Simulation summary

rhombohedral calcium hexafluoroplatinate(IV) (R-3), Sb at the Pt position, 1 in 4
functional: DFT (PBEsol)
net spin moment of the cell: 1 μB
largest spin moment on one atom: 0.225 μB

rhombohedral Zn<sub>6</sub>SSe<sub>5</sub> (R3), Ga at the Zn position (site 4 of 4), 1 in 24
functional: DFT (PBEsol)
remark: doubtful
net spin moment of the cell: 0.250 μB
largest spin moment on one atom: 0.058 μB

chalcopyrite CuAlSe2 (I-42d), Pd substituting for Al, 1 in 10
functional: DFT (PBEsol)
remark: doubtful: the moment doesn't fit the electron count, so bands are partly filled on this k-mesh
net spin moment of the cell: 0.750 μB
largest spin moment on one atom: 0.213 μB

orthorhombic copper metagermanate, Bi at the Ge position, 12.5% Bi
functional: DFT-LDA
remark: not the ground state; doubtful
net spin moment of the cell: 0.001 μB
largest spin moment on one atom: 0.001 μB

orthorhombic Na<sub>2</sub>FeSe<sub>2</sub> (Ibam), Ga at the Fe position, 1 in 6
functional: PBEsol+SOC
remark: not the ground state
net spin moment of the cell: 18.98 μB
largest spin moment on one atom: 3.180 μB
largest orbital moment on one atom, in size: 0.112 μB

SrBiVO5 (P-1), Cl substituting for O (site 3 of 5), 1 in 20
functional: MS1
net spin moment of the cell: 1.001 μB
largest spin moment on one atom: 0.398 μB

monoclinic La<sub>2</sub>HfO<sub>5</sub> (C2/c), neutral Hf interstitial, 48-atom cell
functional: DFT (r2SCAN)
net spin moment of the cell: 2 μB

JBW zeolite silicon dioxide, neutral Si vacancy defect (site 1 of 2), 36-atom cell
functional: PBEsol+D3
net spin moment of the cell: 4 μB
largest spin moment on one atom: 0.923 μB

rhombohedral Y<sub>3</sub>MoO<sub>6</sub> (R-3), W at the Mo position (site 2 of 2), 1 in 4
functional: r2SCAN+D3(BJ)-ATM
remark: doubtful: the cells may be in different spin or electronic states, so their differences needn't come from the stated change
net spin moment of the cell: 6 μB

cubic FrCdCl<sub>3</sub> (Pm-3m), neutral Fr vacancy defect, 40-atom cell
functional: DFT (PBEsol)
remark: doubtful
net spin moment of the cell: 1 μB

β-indium(II) selenide, Al at the Se position, 1 in 16
functional: DFT-LDA
remark: doubtful: the moment doesn't fit the electron count, so bands are partly filled on this k-mesh
net spin moment of the cell: 0.560 μB
largest spin moment on one atom: 0.192 μB

tetragonal SrCu<sub>2</sub>SiS<sub>4</sub> (I-42m), In at the Si position, 1 in 4
functional: DFT (PBEsol)
remark: doubtful: the moment doesn't fit the electron count, so bands are partly filled on this k-mesh
net spin moment of the cell: 0.863 μB
largest spin moment on one atom: 0.055 μB

rhombohedral Sc<sub>3</sub>GaO<sub>6</sub> (R-3), Pb at the Sc position, 1 in 12
functional: DFT (r2SCAN)
net spin moment of the cell: 1 μB
largest spin moment on one atom: 0.196 μB

monoclinic Li<sub>2</sub>CoGeS<sub>4</sub> (Pc), As at the S position (site 1 of 4), 1 in 16
functional: DFT (PBEsol)
net spin moment of the cell: 11 μB
largest spin moment on one atom: 2.108 μB

Zn2PN3 (Cmc21), Se substituting for N (next to 1 P), 1 in 18
functional: r2SCAN+D3(BJ)
net spin moment of the cell: 1 μB
largest spin moment on one atom: 0.123 μB

tetragonal barium tungsten oxide, Ce at the W position, 1 in 4
functional: r2SCAN+SOC
net spin moment of the cell: 1.961 μB
largest spin moment on one atom: 0.397 μB
largest orbital moment on one atom, in size: 0.021 μB

monoclinic Ca<sub>2</sub>WO<sub>5</sub> (C2), Sc at the Ca position, 1 in 8
functional: DFT (PBEsol)
remark: doubtful
net spin moment of the cell: 0.333 μB
largest spin moment on one atom: 0.066 μB

monoclinic HgZn<sub>2</sub>S<sub>3</sub> (Cm), As at the S position (next to 2 Hg and 2 Zn), 1 in 15
functional: DFT (r2SCAN)
net spin moment of the cell: 0.999 μB
largest spin moment on one atom: 0.233 μB

tetragonal TiAu<sub>3</sub>Zn<sub>2</sub> (P4/mmm), Mg at the Zn position, 1 in 8
functional: r2SCAN+D3(BJ)-ATM
remark: doubtful
net spin moment of the cell: 3.88 μB

tetragonal Ta<sub>4</sub>Co<sub>5</sub>Sb<sub>5</sub> (I-4), neutral Ta vacancy defect, 28-atom cell
functional: MS1
net spin moment of the cell: 2.999 μB
largest spin moment on one atom: 1.029 μB

ZrSi2O6 (C2/c), As substituting for O (site 3 of 3), 1 in 24
functional: r2SCAN+rVV10
net spin moment of the cell: 1 μB
largest spin moment on one atom: 0.385 μB

LiGaMn2O6 (R3), N substituting for O (site 1 of 2), 16.7% N
functional: DFT-LDA
net spin moment of the cell: 5 μB
largest spin moment on one atom: 2.240 μB

rhombohedral Cu<sub>3</sub>P<sub>2</sub>O<sub>8</sub> (R3), As at the P position (site 1 of 2), 1 in 4
functional: DFT (r2SCAN)
remark: not the ground state
net spin moment of the cell: 6 μB
largest spin moment on one atom: 0.699 μB

orthorhombic GaAl<sub>2</sub>B<sub>2</sub>N<sub>5</sub> (Imm2), Zn at the Ga position, 1 in 5
functional: r2SCAN+D3(BJ)-ATM
net spin moment of the cell: 1 μB
largest spin moment on one atom: 0.251 μB

LaMnF5 (C2/c), neutral F vacancy (next to 1 Mn), 28-atom cell
functional: DFT (PBEsol)
remark: not the ground state
net spin moment of the cell: 19 μB
largest spin moment on one atom: 4.291 μB

trigonal carborundum (P3m1), Co at the Si position (site 4 of 5), 1 in 20
functional: PBEsol+SOC
remark: doubtful
net spin moment of the cell: 0.001 μB
largest spin moment on one atom: 0.011 μB

tetragonal BeAgVO<sub>4</sub> (I-4), neutral antisite Be on the Ag sublattice, 35-atom cell
functional: TASK
net spin moment of the cell: 1 μB
largest spin moment on one atom: 0.306 μB

trigonal RaCa<sub>2</sub>Sb<sub>2</sub> (P-3m1), S at the Sb position, 1 in 12
functional: DFT (r2SCAN)
remark: doubtful
net spin moment of the cell: 0.298 μB
largest spin moment on one atom: 0.010 μB

orthorhombic aluminium oxide (Pbcn), P at the O position (site 1 of 2), 1 in 24
functional: r2SCAN+D3(BJ)
net spin moment of the cell: 1 μB
largest spin moment on one atom: 0.371 μB

tetragonal Cs<sub>2</sub>BrClF<sub>2</sub> (I4mm), neutral F vacancy defect (next to 1 Cl and 5 Cs), 30-atom cell
functional: mTASK
net spin moment of the cell: 0.999 μB
largest spin moment on one atom: 0.514 μB

hexagonal LaCo (P6<sub>3</sub>/mmc), neutral antisite Co on the La sublattice, 32-atom cell
functional: DFT (PBEsol)
remark: doubtful: the cell, or its vacuum, may be too small for this result
net spin moment of the cell: 8.396 μB

4H-tin(IV) sulfide, Zn at the Sn position, 1 in 8
functional: r2SCAN+rVV10
net spin moment of the cell: 2 μB
largest spin moment on one atom: 0.251 μB